Simulation summary

[r²SCAN+rVV10] Th3P4-type La3Se4, (110)-oriented surface, top layer Se, then La: electron work function = 3.1 eV
[r²SCAN] P2Rh3 [P-4m2], (100)-oriented surface, top layer RhP, then Rh2P: electron work function = 4.8 eV
[r²SCAN] BiNiSe [P213], (110)-oriented surface, top layer BiNiSe, then Ni: electron work function = 4.8 eV
[r²SCAN] CInMn3 [Pm-3m], (100)-oriented surface, top layer Mn2C, then MnIn: electron work function = 4.1 eV
[r²SCAN] AsRuV [F-43m], (311)-oriented surface, top layer V, then As: electron work function = 4.5 eV
[r²SCAN] GaNSc3 [Pm-3m], (100)-oriented surface, top layer Sc2N, then ScGa: electron work function = 3.4 eV
[r²SCAN] dimolybdenum nitride [Pbcn], (001)-oriented surface, top layer Mo, then N: electron work function = 3.5 eV [lab value: Mo2N (phase not stated): work function 5.33 eV]
[r²SCAN] MnO3V-II, (010)-oriented surface, top layer MnO, then O: electron work function = 3.9 eV
[r²SCAN] SrAlSi [P-6m2], (10-10) surface, ending in Al over Si: electron work function = 3.9 eV
[r²SCAN] AgSiSm [P-62m], (10-10)-oriented surface, top layer a half layer of Ag, then Si: electron work function = 3.9 eV
[r²SCAN] Pb3SZr5 [P63/mcm], (0001)-oriented surface, top layer Zr3Pb3, then Zr2S: electron work function = 3.8 eV
[r²SCAN] Co7W [P-6m2], (0001)-oriented surface, top layer WCo3, then 4 Co: electron work function = 5.1 eV
[r²SCAN] Sc3Ni2Si4 [Pnma], (001) surface, ending in Sc over Si and Si: electron work function = 4.2 eV
[r²SCAN] Ruddlesden–Popper O10Sr4V3, (001)-oriented surface, top layer O, then Sr: electron work function = 1.9 eV
[r²SCAN] Ce2CrN3 [Immm], (011) surface, ending in half a plane of N over Cr: electron work function = 3.8 eV
[r²SCAN] Mg5TiZn6 [Cmmm], (001) surface, ending in 3 Zn over Mg2Ti: electron work function = 3.9 eV